Simulation summary

Task: estimate the r2SCAN result for TaTiFe in Imma.
Answer: net magnetic moment 0.36 μB per atom

Q: What does MS-B86bl give for the (100) USiSe surface in I4/mmm (7.7 Å film)?
A: The net magnetic moment is 0.64 μB per atom.

Q: What does HSE06 give for MnO (manganese(II) oxide) in P4_2/mmc?
A: The net magnetic moment is 2.47 μB per atom.

Task: estimate the optB88-vdW result for the (11-20) surface of CoNiCu2 in R-3m (4.9 Å film).
Answer: net magnetic moment 0.53 μB per atom

Task: estimate the HSE06 result for a (110) surface slab of CoPt2Cu (about 8 Å thick, with Al for the outermost Co).
Answer: net magnetic moment 0.39 μB per atom

Q: What does PBEsol give for the (11-20) Ir3Co4 surface in R3m (5.2 Å film)?
A: The net magnetic moment is 1.05 μB per atom.

Task: estimate the PBEsol result for the (10-10) surface of HfMn2 in P63/mmc (8.4 Å film) (remark: doubtful).
Answer: net magnetic moment 0.44 μB per atom

Task: estimate the PBEsol result for the (010) surface of FeIr3Zn2 in Cmmm (19.0 Å film).
Answer: net magnetic moment 0.63 μB per atom

Q: What does r2SCAN give for Co2PtPd in P4/nmm?
A: The net magnetic moment is 1.17 μB per atom.

Q: What does r2SCAN+rVV10 give for the (110) Zr4VCN4 surface in I4mm (4.5 Å film)?
A: The net magnetic moment is 0.20 μB per atom.

Task: estimate the HSE06+D3(BJ) result for a two-dimensional crystal of Mn2CoO6 in P-31m (1 layer).
Answer: net magnetic moment 0.78 μB per atom

Task: estimate the EV93 result for the (001) LaFeF6 surface in Fm-3m (12.8 Å film).
Answer: net magnetic moment 0.46 μB per atom

Task: estimate the r2SCAN result for the (10-10) FeCo3Ni8 surface in P-31m (3.7 Å film).
Answer: net magnetic moment 1.30 μB per atom

Task: estimate the r2SCAN result for the (001) CoPd2 surface in I4/mmm (5.5 Å film).
Answer: net magnetic moment 0.94 μB per atom

Q: What does PBEsol give for the (100) Fe2PdNi2 surface in P4/mbm (10.1 Å film)?
A: The net magnetic moment is 1.50 μB per atom.

Q: What does LDA give for MnPt3O8 in R-3m (remark: not the ground state)?
A: The net magnetic moment is 0.25 μB per atom.

Q: What does TASK give for Mg4TiIn in Amm2?
A: The net magnetic moment is 0.52 μB per atom.

Task: estimate the PBEsol result for the (101) surface of Co2PtNi2Al5 in P4/mmm (11.1 Å film).
Answer: net magnetic moment 0.09 μB per atom

Task: estimate the PBEsol result for the (100) Co2NiAg surface in I4/mmm (5.4 Å film).
Answer: net magnetic moment 1.10 μB per atom

Q: What does PBEsol give for the (001) MnGaGe surface in I4/mmm (17.2 Å film)?
A: The net magnetic moment is 0.63 μB per atom.

Task: estimate the r2SCAN result for Mg4MnSTe4 in I-4.
Answer: net magnetic moment 0.50 μB per atom

Task: estimate the PBEsol result for the (11-20) dhcp iron monohydride surface (5.2 Å film).
Answer: net magnetic moment 1.14 μB per atom

Q: What does rVV10 give for FePbO3 in R-3?
A: The net magnetic moment is 0.40 μB per atom.

Task: estimate the HSE06 result for a (010) surface slab of FePd5 (about 11 Å thick).
Answer: net magnetic moment 0.91 μB per atom